rev-vdW-DF2 gives the reaction Ni(CH2CHCH2)(Cp)* → Ni(Cp)* + CH2CHCH2* on Al/Ni-terminated NiAl(110) (remark: DFT didn't follow the whole path) a Ni-C distance in the transition state (breaking bond) of 1.94 Å, a magnitude of the transition state's imaginary frequency (rigid slab) of 104 cm-1, a net Bader charge on the adsorbate in the transition state of -0.41 e and a zero-point correction to the forward barrier of -0.10 eV.